Calculated properties

* PtSb₃Th [Pbcm, #57], (101) face: r²SCAN vacuum work function 4.24 eV
* N₂TiY [R3̄m, #166]: r²SCAN √⟨v_F²⟩ 6.24 10⁵ m/s, ω_p (E ∥ a) 5.12 eV, ħω_p,b 5.12 eV, ω_p,c 5.64 eV
* MnV5O12 [Amm2]: r²SCANh mean atomic volume 9.6 Å³ per atom
* Mg5Hf7Zr2N14 [C2/m]: r²SCAN magnetic moment 0.00 μB per atom
* Pt₃Rb₂S₄ [Fmmm, #69], (001) face: r²SCAN valence band maximum below the vacuum level 3.57 eV
* MgHg3S4 [I-42m], temperature: 900, bands: hse06, carriers: electrons, doping: 19: perturbation theory (r²SCAN) high-frequency dielectric constant ε_∞ used in the AMSET calculation 7.1
* AlBN₂ [P2, #3]: r²SCAN mass per unit volume 2.96 g/cm^3, formation energy with respect to competing phases 103 meV/atom, E_coh 6.24 eV/atom
* HfN₄Sc₃ [I4/mmm, #139]: G0W0 from r²SCAN G0W0 quasiparticle lifetime of electrons 2 eV above the Fermi level 6.4 fs, G0W0 electron inelastic mean free path at 2 eV 5.3 nm, G0W0 electron inelastic mean free path at 5 eV 0.9 nm
* NNbZr [P4/mmm, #123], spin-orbit: if heavy: anisotropic Eliashberg theory in r²SCAN anisotropic Eliashberg T_c (r2SCAN, with any spin-orbit correction) 7.5 K
* Ba2CuWO6 [I4/mmm]: r²SCAN+U calculated Kane parameter E_p for the transition across the lowest direct bandgap 0.00 eV, calculated absorption onset relative to the band gap 0.15 eV, birefringence at a wavelength of 589 nm 0.454, real refractive index (589 nm) 2.60
* Er₄O₂₄RbTa₂TlW₄ [C2, #5]: PBE0 formation enthalpy -2.77 eV/atom
* AlO(OH) [Cmc21]: r²SCAN max. k_t² 11.0 %, maximum longitudinal piezoelectric strain coefficient 6.4 pC/N, maximum longitudinal piezoelectric constant e_33 1.24 C/m2, largest thin-film transverse piezoelectric coefficient e31,f 0.90 C/m2, highest longitudinal piezoelectric g constant 90.2 mV m/N, maximum energy harvesting figure of merit e31,f²/ε 11.7 GPa